With harmonic transition-state theory on rev-vdW-DF2, we obtain for the Al(CH3)Cl* → Al(CH3)* + Cl* step on the (001) face of Al/Cu-terminated η2-CuAl, indexed with b < c < a (remark: this method missed its lab check on barriers) a log10 of the forward rate coefficient in s⁻¹ at 200 °C of 7.2, a log10 of the forward rate coefficient in s⁻¹ at 300 °C of 8.1, a log10 of the forward rate coefficient in s⁻¹ at 400 °C of 8.8 and a log10 of the backward rate constant in site⁻¹ s⁻¹ at 300 °C and unit coverages of 8.3.

Calculations on the reaction RuCl2(CO)3* → RuCl2(CO)2* + CO* on Ru/Si-terminated CsCl-type RuSi(110) precovered with 5.1 Cl per nm² (surface cell area 0.97 nm²) with harmonic transition-state theory on optB88-vdW//rev-vdW-DF2 (remark: the same calculation in rev-vdW-DF2 missed its lab check on clean surfaces' barriers; the surface itself rearranges; an adsorbed state may be short-lived; the saddle has no imaginary mode on a rigid slab; the layer rearranges into a higher form than its reference, and a lower one may exist; may be too fast, as any rise to the separated fragments isn't counted) yield a log10 of the forward rate coefficient in s⁻¹ at 200 °C of 4.7, a log10 of the forward rate coefficient in s⁻¹ at 300 °C of 6.1 and a log10 of the forward rate coefficient in s⁻¹ at 400 °C of 7.0.

With harmonic transition-state theory on rev-vdW-DF2, we obtain for the surface reaction CH3N(C)CH2CH(CH3)O(ads) + O(ads) → CH3N(C)CH2C(CH3)O(ads) + OH(ads) on Ni(111) (remark: this method missed its lab check on barriers) a log10 of the site-normalized forward rate constant in s⁻¹ at unit coverages, 200 °C of -2.4, a log10 of the site-normalized forward rate constant in s⁻¹ at unit coverages, 300 °C of 0.4, a log10 of the site-normalized forward rate constant in s⁻¹ at unit coverages, 400 °C of 2.4 and a log10 of the backward rate constant in site⁻¹ s⁻¹ at 300 °C and unit coverages of 4.3.

With harmonic transition-state theory on rev-vdW-DF2, we obtain for the bond-breaking step Rh(CH2CHCH2)(CO)2* → Rh(CH2CHCH)(CO)2* + H* on oxygen-precovered rhodium (211), 7.5 O nm⁻² (surface cell area 1.07 nm²) (remark: this method missed its lab check on clean surfaces' barriers; the layer rearranges into a higher form than its reference, and a lower one may exist; may be too fast, as any rise to the separated fragments isn't counted) a log10 of the forward rate coefficient in s⁻¹ at 200 °C of 7.7, a log10 of the forward rate coefficient in s⁻¹ at 300 °C of 8.6, a log10 of the forward rate coefficient in s⁻¹ at 400 °C of 9.3 and a log10 of the reactive sticking coefficient at 300 °C, neglecting site blocking by the layer of 0.0.

With harmonic transition-state theory on optB88-vdW//rev-vdW-DF2, we obtain for the surface step Co(CH3N(CH3)CH2CHN(CH3)CH3)Cl2* → CoCl2* + CH3N(CH3)CH2CHN(CH3)CH3* on the Co(0001) surface (remark: the same calculation in rev-vdW-DF2 missed its lab check on barriers) a log10 of the forward rate coefficient in s⁻¹ at 200 °C of 11.7, a log10 of the forward rate coefficient in s⁻¹ at 300 °C of 11.9 and a log10 of the forward rate coefficient in s⁻¹ at 400 °C of 12.0.

With harmonic transition-state theory on r2SCAN+rVV10//rev-vdW-DF2, we obtain for the reaction Ni(iPr-amd)2* → Ni(iPr-amd)* + iPr-amd* on Al/Ni-terminated NiAl(110) precovered with 2.4 CH3 per nm² (1.64 nm² cell, iPr-amd: N,N'-diisopropylacetamidinate) (remark: the same calculation in rev-vdW-DF2 missed its lab check on clean surfaces' barriers; only an estimate, as no saddle converged; may be too fast, as any rise to the separated fragments isn't counted) a log10 of the forward rate coefficient in s⁻¹ at 200 °C of 8.8, a log10 of the forward rate coefficient in s⁻¹ at 300 °C of 9.5 and a log10 of the forward rate coefficient in s⁻¹ at 400 °C of 10.1.

With harmonic transition-state theory on RPBE//rev-vdW-DF2, we obtain for splitting of chemisorbed AlF2I into adsorbed AlFI and a fluorine adatom on Al-terminated Ni2Al3(10-11) a log10 of the forward rate coefficient in s⁻¹ at 200 °C of 7.4, a log10 of the forward rate coefficient in s⁻¹ at 300 °C of 8.5, a log10 of the forward rate coefficient in s⁻¹ at 400 °C of 9.2, a log10 of the backward rate constant in site⁻¹ s⁻¹ at 300 °C and unit coverages of 9.7 and a log10 of the reaction probability per gas-surface collision at 300 °C of 0.0.

With harmonic transition-state theory on RPBE//rev-vdW-DF2, we obtain for the reaction Mo(CH2CHCH2)Cp(CO)2* + O* → Mo(CH2CHCH2)Cp(CO)* + CO2* on Mo(321) (remark: an adsorbate's ring lies on the surface, and has nearly left its metal; the barrier may be too low, as DFT didn't follow the whole path) a log10 of the site-normalized forward rate constant in s⁻¹ at unit coverages, 200 °C of -11.3, a log10 of the site-normalized forward rate constant in s⁻¹ at unit coverages, 300 °C of -7.0, a log10 of the site-normalized forward rate constant in s⁻¹ at unit coverages, 400 °C of -4.0 and a log10 of the backward rate constant in site⁻¹ s⁻¹ at 300 °C and unit coverages of -5.9.

With harmonic transition-state theory on r2SCAN+rVV10//rev-vdW-DF2, we obtain for the reaction HfCp(NH)Cl3* + H* → HfCp(NH)Cl2* + HCl* on Hf/N-terminated HfN(100) (remark: the same calculation in rev-vdW-DF2 missed its lab check on barriers; only an estimate, as no saddle converged; a reactant or product has no intact minimum) a log10 of the site-normalized forward rate constant in s⁻¹ at unit coverages, 200 °C of -27.1, a log10 of the site-normalized forward rate constant in s⁻¹ at unit coverages, 300 °C of -20.0 and a log10 of the site-normalized forward rate constant in s⁻¹ at unit coverages, 400 °C of -15.0.

With harmonic transition-state theory on rev-vdW-DF2, we obtain for SiH3N(CH3)2* → N(CH3)2* + SiH3* on TaSi2(10-12) with Si termination and a CH3O precoverage of 7.9 per nm² (surface cell area 1.53 nm²) (remark: this method missed its lab check on clean surfaces' barriers; the surface itself rearranges; the layer rearranges into a lower form than its reference; an adsorbed state may be short-lived; it may split as it lands; the layer has a lower arrangement that the search missed; counts from the reactant's rearranged layer; the top may be too high, as its layer is in a higher form than the reactant's; the search may have missed a lower arrangement of the layer; may include a further rebuilding of the surface; only an estimate, as no saddle converged; may be too fast, as any rise to the separated fragments isn't counted) a log10 of the forward rate coefficient in s⁻¹ at 200 °C of -4.5, a log10 of the forward rate coefficient in s⁻¹ at 300 °C of -2.1 and a log10 of the forward rate coefficient in s⁻¹ at 400 °C of -0.5.

Calculations on the reaction IrCp(CO)2* → Ir(CO)2* + (Cp)* on Ir(111) with harmonic transition-state theory on optB88-vdW//rev-vdW-DF2 (remark: the same calculation in rev-vdW-DF2 missed its lab check on barriers; an adsorbate's ring lies on the surface, and has nearly left its metal) yield a log10 of the forward rate coefficient in s⁻¹ at 200 °C of 8.7, a log10 of the forward rate coefficient in s⁻¹ at 300 °C of 9.5 and a log10 of the forward rate coefficient in s⁻¹ at 400 °C of 10.0.

With harmonic transition-state theory on optB88-vdW//rev-vdW-DF2, we obtain for SiCl3OCH(CH3)2* → CH3CH(CH3)O* + SiCl3* on the Si/Ti-terminated C54-TiSi2(131) surface, indexed with a < b < c (remark: the same calculation in rev-vdW-DF2 missed its lab check on barriers; the path may rise further; a lower path, on which other bonds change too, may exist; only an estimate, as no saddle converged; further bonds break past the saddle) a log10 of the forward rate coefficient in s⁻¹ at 200 °C of 2.1, a log10 of the forward rate coefficient in s⁻¹ at 300 °C of 3.8, a log10 of the forward rate coefficient in s⁻¹ at 400 °C of 5.0, a log10 of the backward rate constant in site⁻¹ s⁻¹ at 300 °C and unit coverages of -12.7 and a log10 of the reaction probability per gas-surface collision at 300 °C of -2.9.

Calculations on the reaction H2O* + O* → 2 OH* on Ni-terminated δ-Ni2Si(100) (axes b < a < c) precovered with 15.3 Si per nm² (surface cell area 1.05 nm²) with harmonic transition-state theory on r2SCAN+rVV10//rev-vdW-DF2 (remark: the same calculation in rev-vdW-DF2 missed its lab check on clean surfaces' barriers; a lower minimum lies just before the saddle) yield a log10 of the site-normalized forward rate constant in s⁻¹ at unit coverages, 200 °C of 13.0, a log10 of the site-normalized forward rate constant in s⁻¹ at unit coverages, 300 °C of 13.1 and a log10 of the site-normalized forward rate constant in s⁻¹ at unit coverages, 400 °C of 13.1.

Calculations on the reaction ZrCp2Cl* + Al(CH3)3Cl* → Zr(CH3)Cp2Cl* + Al(CH3)2Cl* on Al-terminated D023-ZrAl3(110) with harmonic transition-state theory on optB88-vdW//rev-vdW-DF2 (remark: the same calculation in rev-vdW-DF2 missed its lab check on barriers; a lower minimum lies just before the saddle; only an estimate, as no saddle converged) yield a log10 of the site-normalized forward rate constant in s⁻¹ at unit coverages, 200 °C of 0.3, a log10 of the site-normalized forward rate constant in s⁻¹ at unit coverages, 300 °C of 2.4 and a log10 of the site-normalized forward rate constant in s⁻¹ at unit coverages, 400 °C of 3.9.

With harmonic transition-state theory on rev-vdW-DF2, we obtain for SiHCl3(ads) → SiHCl2(ads) + Cl(ads) on NiSi2(111) (Si termination, Si precoverage 15.6 nm⁻²) (surface cell area 1.15 nm²) (remark: this method missed its lab check on clean surfaces' barriers; the saddle is mainly another motion than the bond's breaking) a log10 of the forward rate coefficient in s⁻¹ at 200 °C of 8.1, a log10 of the forward rate coefficient in s⁻¹ at 300 °C of 8.8, a log10 of the forward rate coefficient in s⁻¹ at 400 °C of 9.3 and a log10 of the reaction probability per gas-surface collision at 300 °C of -4.5.

With harmonic transition-state theory on rev-vdW-DF2, we obtain for H2* + Cl* → HCl* + H* on CoAl(110) (Al/Co termination, precovered with 7.7 Cl per nm²) (surface cell area 0.91 nm²) (remark: this method missed its lab check on clean surfaces' barriers; it may split as it lands; DFT didn't follow the whole path) a log10 of the site-normalized forward rate constant in s⁻¹ at unit coverages, 200 °C of 0.4, a log10 of the site-normalized forward rate constant in s⁻¹ at unit coverages, 300 °C of 2.1 and a log10 of the site-normalized forward rate constant in s⁻¹ at unit coverages, 400 °C of 3.2.

Calculations on Al(CH3)2Cl2* + RuCl3* → Ru(CH3)Cl3* + Al(CH3)Cl2* on RuAl(110) (Al/Ru termination) with harmonic transition-state theory on rev-vdW-DF2 (remark: this method missed its lab check on barriers; a bond is so stretched that an adsorbate may be little more than its pieces; close to its periodic image, so may depend on the cell's size; only an estimate, as no saddle converged) yield a log10 of the site-normalized forward rate constant in s⁻¹ at unit coverages, 200 °C of 10.8, a log10 of the site-normalized forward rate constant in s⁻¹ at unit coverages, 300 °C of 10.9 and a log10 of the site-normalized forward rate constant in s⁻¹ at unit coverages, 400 °C of 11.0.

With harmonic transition-state theory on rev-vdW-DF2, we obtain for the SiH3–H bond-breaking step SiH4* → SiH3* + H* on Si-terminated t-MoSi2(112) with 1.8 C6H6 nm⁻² preadsorbed (surface cell area 1.65 nm²) (remark: this method missed its lab check on clean surfaces' barriers) a log10 of the forward rate coefficient in s⁻¹ at 200 °C of 7.2, a log10 of the forward rate coefficient in s⁻¹ at 300 °C of 7.8, a log10 of the forward rate coefficient in s⁻¹ at 400 °C of 8.3 and a log10 of the reactive sticking coefficient at 300 °C, neglecting site blocking by the layer of -3.4.

With harmonic transition-state theory on r2SCAN+rVV10//rev-vdW-DF2, we obtain for the reaction Co(tmeda)* → Co(CH3N(CH3)CH2CHN(CH3)CH3)* + H* on Co/Si-terminated CoSi2(110) (tmeda: tetramethylethylenediamine) (remark: the same calculation in rev-vdW-DF2 missed its lab check on barriers) a log10 of the forward rate coefficient in s⁻¹ at 200 °C of 7.2, a log10 of the forward rate coefficient in s⁻¹ at 300 °C of 8.4, a log10 of the forward rate coefficient in s⁻¹ at 400 °C of 9.3 and a log10 of the backward rate constant in site⁻¹ s⁻¹ at 300 °C and unit coverages of 3.7.

Calculations on ZrBr4* + SiH3* → ZrBr3* + SiH3Br* on Si-terminated ZrSi2(021), indexed in the c < a < b setting with harmonic transition-state theory on r2SCAN+rVV10//rev-vdW-DF2 (remark: the same calculation in rev-vdW-DF2 missed its lab check on barriers; the saddle is only one stage's, and another may be higher; a lower path, on which other bonds change too, may exist; the barrier may be too low, as DFT didn't follow the whole path; DFT didn't follow the whole path) yield a log10 of the site-normalized forward rate constant in s⁻¹ at unit coverages, 200 °C of -4.6, a log10 of the site-normalized forward rate constant in s⁻¹ at unit coverages, 300 °C of -1.5, a log10 of the site-normalized forward rate constant in s⁻¹ at unit coverages, 400 °C of 0.7 and a log10 of the backward rate constant in site⁻¹ s⁻¹ at 300 °C and unit coverages of 5.7.

With harmonic transition-state theory on rev-vdW-DF2, we obtain for the reaction SiH4* → SiH3* + H* on Co/Si-terminated CoSi(100) precovered with 1.9 (EtCp) per nm² (1.56 nm² cell) (remark: this method missed its lab check on clean surfaces' barriers; it may split as it lands; the saddle has no imaginary mode on a rigid slab; the saddle is mainly another motion than the bond's breaking) a log10 of the forward rate coefficient in s⁻¹ at 200 °C of 11.3, a log10 of the forward rate coefficient in s⁻¹ at 300 °C of 11.4 and a log10 of the forward rate coefficient in s⁻¹ at 400 °C of 11.5.

With harmonic transition-state theory on RPBE//rev-vdW-DF2, we obtain for the reaction Ru(dmbd)(CO)3* + O* → Ru(CH3C(CH)C(CH2)CH3)(CO)3* + OH* on Ru(10-15) (dmbd: 2,3-dimethylbutadiene) (remark: the barrier may be far too high, as the path may not begin at the reactant's lowest pose) a log10 of the site-normalized forward rate constant in s⁻¹ at unit coverages, 200 °C of -3.3, a log10 of the site-normalized forward rate constant in s⁻¹ at unit coverages, 300 °C of -0.4, a log10 of the site-normalized forward rate constant in s⁻¹ at unit coverages, 400 °C of 1.7 and a log10 of the backward rate constant in site⁻¹ s⁻¹ at 300 °C and unit coverages of -7.0.

Calculations on the surface step Al(CH3)2Cl* + CuI* → Al(CH3)2ClI* + Cu* on the Al/Cu-terminated (101) surface of θ-CuAl2 with harmonic transition-state theory on RPBE//rev-vdW-DF2 (remark: only an estimate, as no saddle converged; further bonds break past the saddle) yield a log10 of the site-normalized forward rate constant in s⁻¹ at unit coverages, 200 °C of 5.1, a log10 of the site-normalized forward rate constant in s⁻¹ at unit coverages, 300 °C of 6.2, a log10 of the site-normalized forward rate constant in s⁻¹ at unit coverages, 400 °C of 7.0 and a log10 of the backward rate constant in site⁻¹ s⁻¹ at 300 °C and unit coverages of 8.9.

With harmonic transition-state theory on rev-vdW-DF2, we obtain for SiH3CH3* → CH3* + SiH3* on Mo3Si(110) with Si termination and a N(CH3)2 precoverage of 3.7 per nm² (surface cell area 1.35 nm²) (remark: this method missed its lab check on clean surfaces' barriers; the layer rearranges into a higher form than its reference, and a lower one may exist; the search may have missed a lower arrangement of the layer) a log10 of the forward rate coefficient in s⁻¹ at 200 °C of 0.0, a log10 of the forward rate coefficient in s⁻¹ at 300 °C of 2.2, a log10 of the forward rate coefficient in s⁻¹ at 400 °C of 3.7, a log10 of the backward rate constant in site⁻¹ s⁻¹ at 300 °C and unit coverages of 8.7 and a log10 of the reactive sticking coefficient at 300 °C, neglecting site blocking by the layer of -6.3.

With harmonic transition-state theory on RPBE//rev-vdW-DF2, we obtain for the reaction Si2H6* → 2 SiH3* on Si-terminated tetragonal WSi2(112) precovered with 14.5 Si per nm² (surface cell area 1.24 nm²) (remark: the surface itself rearranges; the layer rearranges into a lower form than its reference; an adsorbed state may be short-lived; the search may have missed a lower arrangement of the layer) a log10 of the forward rate coefficient in s⁻¹ at 200 °C of -2.5, a log10 of the forward rate coefficient in s⁻¹ at 300 °C of -0.1 and a log10 of the forward rate coefficient in s⁻¹ at 400 °C of 1.6.

With harmonic transition-state theory on rev-vdW-DF2, we obtain for dissociation of adsorbed SiH3OC(CH3)(CHC(CH3)(O)) into acac* and SiH3* on Pt(111) (acac: acetylacetonate) (remark: this method missed its lab check on barriers; a lower, chelated state may have been missed; the path may rise further; it probably has a faster way to split; only an estimate, as no saddle converged; further bonds break past the saddle) a log10 of the forward rate coefficient in s⁻¹ at 200 °C of 12.1, a log10 of the forward rate coefficient in s⁻¹ at 300 °C of 12.2 and a log10 of the forward rate coefficient in s⁻¹ at 400 °C of 12.2.

With harmonic transition-state theory on optB88-vdW//rev-vdW-DF2, we obtain for the reaction Ni(iPr-dad)2* → Ni(CH3CH(CH3)NCHCHNC(CH3)CH3)(iPr-dad)* + H* on Ni/Si-terminated NiSi(111) precovered with 3.9 I per nm² (1.54 nm² cell, iPr-dad: 1,4-diisopropyl-1,4-diazabutadiene) (remark: the same calculation in rev-vdW-DF2 missed its lab check on clean surfaces' barriers; may be too fast, as any rise to the separated fragments isn't counted) a log10 of the forward rate coefficient in s⁻¹ at 200 °C of 5.9, a log10 of the forward rate coefficient in s⁻¹ at 300 °C of 6.8 and a log10 of the forward rate coefficient in s⁻¹ at 400 °C of 7.5.

Calculations on SiI3OCH3(ads) → SiI2OCH3(ads) + I(ads) on HfSi(210) (Si termination, b < c < a setting) with harmonic transition-state theory on r2SCAN+rVV10//rev-vdW-DF2 (remark: the same calculation in rev-vdW-DF2 missed its lab check on barriers; an adsorbate has partly split; it probably has a faster way to split) yield a log10 of the forward rate coefficient in s⁻¹ at 200 °C of 11.8, a log10 of the forward rate coefficient in s⁻¹ at 300 °C of 11.9 and a log10 of the forward rate coefficient in s⁻¹ at 400 °C of 12.0.